## ScZn2In (#40)
DFT (r2SCAN) results
plasma frequency: 4.66 eV
rms Fermi velocity: 6.55 ×10⁵ m/s
resistivity times mean free path: 15.6 ×10⁻¹⁶ Ω m²
lowest plasma frequency: 3.87 eV
highest plasma frequency: 5.45 eV
resistivity times mean free path along best axis: 12.5 ×10⁻¹⁶ Ω m²

## Pd8ZnSb2 (#12)
DFT (r2SCAN) results
plasma frequency: 4.46 eV
rms Fermi velocity: 5.46 ×10⁵ m/s
resistivity times mean free path: 14.4 ×10⁻¹⁶ Ω m²
lowest plasma frequency: 4.01 eV
highest plasma frequency: 5.07 eV
resistivity times mean free path along best axis: 12.0 ×10⁻¹⁶ Ω m²

## MgPdRh2O6 (#65)
DFT (r2SCAN) results
plasma frequency: 1.72 eV
rms Fermi velocity: 1.79 ×10⁵ m/s
resistivity times mean free path: 33.9 ×10⁻¹⁶ Ω m²
lowest plasma frequency: 1.14 eV
highest plasma frequency: 2.31 eV
resistivity times mean free path along best axis: 22.4 ×10⁻¹⁶ Ω m²

## Ba2Cu3Au (#69)
DFT (r2SCAN) results
plasma frequency: 3.67 eV
rms Fermi velocity: 5.92 ×10⁵ m/s
resistivity times mean free path: 23.0 ×10⁻¹⁶ Ω m²
lowest plasma frequency: 3.30 eV
highest plasma frequency: 3.97 eV
resistivity times mean free path along best axis: 20.6 ×10⁻¹⁶ Ω m²